Calculated properties

Experiment gives WRh (phase not stated) a band gap of 0 eV (a metal, no gap). sX-LDA predicts that WRh [P4/mmm] has a calculated band gap of 0.0 eV.

DFT (LDA) predicts that LuTaO4 [I4_1/a] has a calculated band gap of 4.3 eV.

DFT-r2SCAN predicts that WRu2 [P-1] has a density of 14.72 g/cm³, a mean distance to the nearest neighbour of 2.591 Å, a lattice constant a of 2.726 Å, a lattice constant b of 5.237 Å, a lattice constant c of 6.574 Å and a mean distance from the Ru site to its 8 nearest neighbours of 2.707 Å.

PET-OMat-S (machine-learned potential) predicts that Mn2OSe [I-42d] (remark: not the ground state) has a lowest optical phonon at the zone centre (negative if imaginary) of 67.38 cm⁻¹.

HISS gives RePd2 [Cmcm] a volume of 14 Å³/atom.

DFT-PBEsol predicts that SrHOI [P63mc] has a volume of 22 Å³/atom.

DFT-PBEsol predicts that La2GaAl2Ge [P-6m2] (+1% biaxial strain in the (0001) plane, other dimensions held) has a density of states within about 0.2 eV of the Fermi level of 0.450 states/eV per atom, an energy relative to the unstrained cell of 2.970 meV/atom and a mean in-plane stress, positive in tension of 1.973 GPa.

PET-OMAD-S (machine-learned potential) predicts that ZrCu2Ga [P4/mmm] has a volume of 15 Å³/atom.

PET-OMat-S (machine-learned potential) gives Li2InGaSe2Te2 [C2] a volume of 29 Å³/atom.

DFT-r2SCAN gives Rb2BaPtO4 [I-4m2] (on the lattice of K2BaPtO4) a lowest optical phonon at the zone centre (negative if imaginary) of 45.91 cm⁻¹.

DFT-PBEsol gives AgCu2SbTe4 [I-42m] (-0.75% biaxial strain in the (110) plane) (remark: without LO-TO splitting) a highest zone-center phonon of 189 cm-1.

PET-MAD-S 1.6 (machine-learned potential) gives Ta2SiC [Immm] a bulk modulus of 143 GPa.

DFT-HSE06 predicts that SrZn2SnGe [I4mm] has a volume of 23 Å³/atom.

BEEF-vdW gives Tl2O6BrCl [R3m] a volume of 21 Å³/atom.

DFT-r2SCAN gives Fe2MnPd [Cmmm] (remark: not the ground state; doubtful; without LO-TO splitting) a highest zone-center phonon of 286 cm-1.

DFT-r2SCAN predicts that Ba3Sr3Se2Te4 [C2] has a density of 4.814 g/cm³, a mean distance to the nearest neighbour of 3.282 Å, a lattice constant a of 8.303 Å, a lattice constant b of 14.34 Å, a lattice constant c of 8.300 Å and a β of the conventional cell of 110.3 °.

DFT-r2SCAN gives Au2Al2SSe3 [C2] (remark: without LO-TO splitting) a highest zone-center phonon of 392 cm-1.

DFT-HSE06 predicts that LuInSe2 [Amm2] has a volume of 24 Å³/atom.

DFT-r2SCAN gives Rb2SeF4Br2 [I4/mmm] a static dielectric constant of 8.

HISS predicts that CoPdNi2 [R3m] (+1.2% biaxial strain in the (0001) plane) (remark: doubtful: the cell isn't fully relaxed) has a calculated band gap of 0.0 eV.

PET-MAD-S 1.6 (machine-learned potential) predicts that Ga5N2Sb3 [R3m] has an elastic constant C11 of 12.11 GPa, an elastic constant C12 of 117.9 GPa, an elastic constant C13 of 48.35 GPa, an elastic constant C33 of 140.1 GPa and an elastic constant C44 of 22.37 GPa.

BEEF-vdW gives PdAg4Sn [C2/m] a formation energy of -0.1 eV/atom.

DFT-r2SCAN gives SrNiSi [P4/nmm] a lattice constant a of 4.010 Å, a lattice constant c of 8.834 Å, a density of 4.077 g/cm³, a mean distance to the nearest neighbour of 2.591 Å and a mean distance from Sr to its 13 nearest neighbours of 3.521 Å.

DFT-PBEsol gives Hf2Ta3MoC6 [P-3m1] a calculated band gap of 0.0 eV.